[scalar-relativistic CCSD(T)] isolated system of one neutral boron atom and one neutral silicon atom, lowest state found, referenced to the free atoms (remark: not checked against measurements): interaction energy (0.7 Å apart) = 78.78 eV, interaction energy (0.8 Å apart) = 51.69 eV, interaction energy (0.9 Å apart) = 34.82 eV, interaction energy (1 Å apart) = 23.28 eV, interaction energy (1.1 Å apart) = 15.01 eV, interaction energy (1.2 Å apart) = 9.058 eV
[scalar-relativistic MP2] isolated system of one neutral hydrogen atom and one neutral silver atom, lowest state found, referenced to the free atoms (remark: not checked against measurements): interaction energy (1.2 Å apart) = -0.519 eV, interaction energy (1.3 Å apart) = -1.502 eV
[scalar-relativistic ωB97M-V] an isolated pair of neutral H and Fe atoms, lowest electronic state found, relative to the separate atoms (remark: not checked against measurements): interaction energy (0.25 Å apart) = 394.3 eV, interaction energy (0.3 Å apart) = 259.3 eV, interaction energy (0.35 Å apart) = 174.9 eV, interaction energy (0.4 Å apart) = 120.8 eV, interaction energy (0.45 Å apart) = 85.30 eV, interaction energy (0.5 Å apart) = 61.40 eV
[scalar-relativistic Hartree-Fock] isolated system of one neutral selenium atom and one neutral iridium atom, lowest state found, referenced to the free atoms (remark: not checked against measurements): interaction energy (0.8 Å apart) = 543.3 eV, interaction energy (0.9 Å apart) = 336.0 eV, interaction energy (1 Å apart) = 210.9 eV
[scalar-relativistic r2SCAN] isolated system of one neutral potassium atom and one neutral antimony atom, lowest state found, referenced to the free atoms (remark: not checked against measurements): interaction energy (1.2 Å apart) = 79.71 eV, interaction energy (1.3 Å apart) = 54.72 eV, interaction energy (1.4 Å apart) = 37.49 eV, interaction energy (1.5 Å apart) = 25.73 eV, interaction energy (1.6 Å apart) = 17.76 eV, interaction energy (1.8 Å apart) = 8.651 eV
[scalar-relativistic PBE0] an isolated pair of neutral Be and F atoms, lowest electronic state found, relative to the separate atoms (remark: not checked against measurements): interaction energy (0.25 Å apart) = 568.6 eV, interaction energy (0.3 Å apart) = 381.7 eV, interaction energy (0.35 Å apart) = 270.6 eV, interaction energy (0.4 Å apart) = 201.5 eV, interaction energy (0.45 Å apart) = 156.3 eV, interaction energy (0.5 Å apart) = 121.5 eV
[scalar-relativistic PBE0] isolated system of one neutral helium atom and one neutral vanadium atom, lowest state found, referenced to the free atoms (remark: not checked against measurements): interaction energy (0.05 Å apart) = 9300.7 eV, interaction energy (0.07 Å apart) = 5907.7 eV, interaction energy (0.1 Å apart) = 3507.9 eV, interaction energy (0.125 Å apart) = 2480.0 eV, interaction energy (0.15 Å apart) = 1847.0 eV, interaction energy (0.2 Å apart) = 1125.1 eV
[scalar-relativistic LDA] isolated system of one neutral beryllium atom and one neutral yttrium atom, lowest state found, referenced to the free atoms (remark: not checked against measurements): interaction energy (2.4 Å apart) = -0.978 eV
[scalar-relativistic MP2] an isolated pair of neutral Be and K atoms, lowest electronic state found, relative to the separate atoms (remark: not checked against measurements): interaction energy (0.3 Å apart) = 835.9 eV, interaction energy (0.35 Å apart) = 584.7 eV, interaction energy (0.4 Å apart) = 421.2 eV, interaction energy (0.45 Å apart) = 313.0 eV, interaction energy (0.5 Å apart) = 239.8 eV, interaction energy (0.6 Å apart) = 152.6 eV
[scalar-relativistic Hartree-Fock] isolated system of one neutral chromium atom and one neutral nickel atom, lowest state found, referenced to the free atoms (remark: not checked against measurements): interaction energy (1.2 Å apart) = 31.51 eV, interaction energy (1.3 Å apart) = 22.10 eV, interaction energy (1.4 Å apart) = 15.85 eV, interaction energy (1.5 Å apart) = 11.52 eV, interaction energy (1.6 Å apart) = 8.530 eV, interaction energy (1.8 Å apart) = 4.647 eV
[scalar-relativistic ωB97M-V] an isolated pair of neutral Na and Ta atoms, lowest electronic state found, relative to the separate atoms (remark: not checked against measurements; lacks spin-orbit coupling, which matters here): interaction energy (1.5 Å apart) = 12.53 eV, interaction energy (1.6 Å apart) = 8.670 eV, interaction energy (1.8 Å apart) = 4.392 eV, interaction energy (2 Å apart) = 2.287 eV, interaction energy (2.2 Å apart) = 0.911 eV, interaction energy (2.4 Å apart) = 0.132 eV
[scalar-relativistic CCSD(T)] an isolated pair of neutral P and Zr atoms, lowest electronic state found, relative to the separate atoms (remark: not checked against measurements): interaction energy (0.25 Å apart) = 6739.6 eV, interaction energy (0.3 Å apart) = 4397.6 eV, interaction energy (0.35 Å apart) = 3038.8 eV, interaction energy (0.4 Å apart) = 2194.7 eV, interaction energy (0.45 Å apart) = 1600.0 eV, interaction energy (0.5 Å apart) = 1164.9 eV
[scalar-relativistic r2SCAN] isolated system of one neutral oxygen atom and one neutral magnesium atom, lowest state found, referenced to the free atoms (remark: not checked against measurements): interaction energy (0.7 Å apart) = 88.46 eV, interaction energy (0.8 Å apart) = 57.41 eV, interaction energy (0.9 Å apart) = 38.46 eV, interaction energy (1 Å apart) = 24.51 eV, interaction energy (1.1 Å apart) = 13.95 eV, interaction energy (1.2 Å apart) = 6.943 eV
[scalar-relativistic r2SCAN] isolated system of one neutral silver atom and one neutral hafnium atom, lowest state found, referenced to the free atoms (remark: not checked against measurements): interaction energy (0.9 Å apart) = 389.2 eV, interaction energy (1 Å apart) = 237.0 eV
[scalar-relativistic Hartree-Fock] isolated system of one neutral tellurium atom and one neutral tantalum atom, lowest state found, referenced to the free atoms (remark: not checked against measurements): interaction energy (0.9 Å apart) = 466.3 eV, interaction energy (1 Å apart) = 300.2 eV
[scalar-relativistic CCSD(T)] isolated system of one neutral oxygen atom and one neutral barium atom, lowest state found, referenced to the free atoms (remark: not checked against measurements): interaction energy (0.5 Å apart) = 872.6 eV, interaction energy (0.6 Å apart) = 499.8 eV, interaction energy (0.7 Å apart) = 305.9 eV, interaction energy (0.8 Å apart) = 190.7 eV, interaction energy (0.9 Å apart) = 115.3 eV, interaction energy (1 Å apart) = 67.15 eV
[scalar-relativistic Hartree-Fock] an isolated pair of neutral Sr and In atoms, lowest electronic state found, relative to the separate atoms (remark: not checked against measurements): interaction energy (0.7 Å apart) = 948.3 eV, interaction energy (0.8 Å apart) = 574.7 eV, interaction energy (0.9 Å apart) = 353.8 eV, interaction energy (1 Å apart) = 226.4 eV, interaction energy (1.1 Å apart) = 150.4 eV, interaction energy (1.2 Å apart) = 102.8 eV
[scalar-relativistic ωB97M-V] isolated system of one neutral chromium atom and one neutral platinum atom, lowest state found, referenced to the free atoms (remark: not checked against measurements; lacks spin-orbit coupling, which matters here): interaction energy (1.6 Å apart) = 6.089 eV, interaction energy (1.8 Å apart) = 0.671 eV, interaction energy (2 Å apart) = -1.487 eV
[scalar-relativistic r2SCAN] isolated system of one neutral silver atom and one neutral osmium atom, lowest state found, referenced to the free atoms (remark: not checked against measurements): interaction energy (0.4 Å apart) = 7974.3 eV, interaction energy (0.45 Å apart) = 5514.2 eV, interaction energy (0.5 Å apart) = 3916.8 eV, interaction energy (0.6 Å apart) = 2130.4 eV, interaction energy (0.7 Å apart) = 1220.1 eV, interaction energy (0.8 Å apart) = 710.3 eV
[scalar-relativistic ωB97M-V] isolated system of one neutral antimony atom and one neutral mercury atom, lowest state found, referenced to the free atoms (remark: not checked against measurements): interaction energy (2.6 Å apart) = 0.277 eV, interaction energy (2.8 Å apart) = 0.040 eV, interaction energy (3 Å apart) = -0.044 eV
[scalar-relativistic LDA] isolated system of one neutral helium atom and one neutral chlorine atom, lowest state found, referenced to the free atoms (remark: not checked against measurements): interaction energy (0.25 Å apart) = 577.2 eV, interaction energy (0.3 Å apart) = 409.4 eV, interaction energy (0.35 Å apart) = 296.8 eV, interaction energy (0.4 Å apart) = 217.2 eV, interaction energy (0.45 Å apart) = 159.9 eV, interaction energy (0.5 Å apart) = 118.5 eV
[scalar-relativistic r2SCAN] isolated system of one neutral zirconium atom and one neutral silver atom, lowest state found, referenced to the free atoms (remark: not checked against measurements; r2SCAN's free Zr atom has a configuration that isn't the lowest in CCSD(T)): interaction energy (1.8 Å apart) = 5.397 eV, interaction energy (2 Å apart) = 1.361 eV, interaction energy (2.2 Å apart) = -0.521 eV, interaction energy (2.4 Å apart) = -1.357 eV
[scalar-relativistic CCSD(T)] isolated system of one neutral palladium atom and one neutral lead atom, lowest state found, referenced to the free atoms (remark: not checked against measurements): interaction energy (0.7 Å apart) = 1368.6 eV, interaction energy (0.8 Å apart) = 811.7 eV, interaction energy (0.9 Å apart) = 500.5 eV, interaction energy (1 Å apart) = 319.0 eV, interaction energy (1.1 Å apart) = 206.7 eV
[scalar-relativistic PBE0] an isolated pair of neutral Ge and Rb atoms, lowest electronic state found, relative to the separate atoms (remark: not checked against measurements): interaction energy (0.7 Å apart) = 594.3 eV, interaction energy (0.8 Å apart) = 351.7 eV, interaction energy (0.9 Å apart) = 221.1 eV, interaction energy (1 Å apart) = 145.1 eV, interaction energy (1.1 Å apart) = 97.51 eV, interaction energy (1.2 Å apart) = 66.19 eV
[scalar-relativistic CCSD(T)] isolated system of one neutral chlorine atom and one neutral tungsten atom, lowest state found, referenced to the free atoms (remark: not checked against measurements): interaction energy (0.9 Å apart) = 209.4 eV
[scalar-relativistic MP2] isolated system of one neutral chromium atom and one neutral yttrium atom, lowest state found, referenced to the free atoms (remark: not checked against measurements): interaction energy (1.8 Å apart) = 0.298 eV, interaction energy (2 Å apart) = 1.451 eV, interaction energy (2.2 Å apart) = 0.753 eV
[scalar-relativistic LDA] isolated system of one neutral potassium atom and one neutral xenon atom, lowest state found, referenced to the free atoms (remark: not checked against measurements): interaction energy (3.25 Å apart) = 0.048 eV, interaction energy (3.5 Å apart) = -0.013 eV, interaction energy (3.75 Å apart) = -0.037 eV
[scalar-relativistic Hartree-Fock] isolated system of one neutral iodine atom and one neutral bismuth atom, lowest state found, referenced to the free atoms (remark: not checked against measurements): interaction energy (0.9 Å apart) = 629.1 eV, interaction energy (1 Å apart) = 402.6 eV, interaction energy (1.1 Å apart) = 261.6 eV
[scalar-relativistic PBE0] isolated system of one neutral nitrogen atom and one neutral barium atom, lowest state found, referenced to the free atoms (remark: not checked against measurements): interaction energy (1.8 Å apart) = -2.435 eV
[scalar-relativistic Hartree-Fock] isolated system of one neutral beryllium atom and one neutral sulfur atom, lowest state found, referenced to the free atoms (remark: not checked against measurements): interaction energy (0.7 Å apart) = 76.15 eV, interaction energy (0.8 Å apart) = 51.35 eV, interaction energy (0.9 Å apart) = 35.12 eV, interaction energy (1 Å apart) = 23.13 eV, interaction energy (1.1 Å apart) = 14.15 eV, interaction energy (1.2 Å apart) = 7.801 eV
[scalar-relativistic MP2] isolated system of one neutral gallium atom and one neutral cadmium atom, lowest state found, referenced to the free atoms (remark: not checked against measurements): interaction energy (2.4 Å apart) = 0.007 eV, interaction energy (2.6 Å apart) = 0.040 eV
[scalar-relativistic r2SCAN] an isolated pair of neutral S and Sc atoms, lowest electronic state found, relative to the separate atoms (remark: not checked against measurements): interaction energy (1 Å apart) = 74.23 eV, interaction energy (1.1 Å apart) = 47.00 eV, interaction energy (1.2 Å apart) = 30.44 eV, interaction energy (1.3 Å apart) = 19.49 eV, interaction energy (1.4 Å apart) = 11.33 eV, interaction energy (1.5 Å apart) = 5.386 eV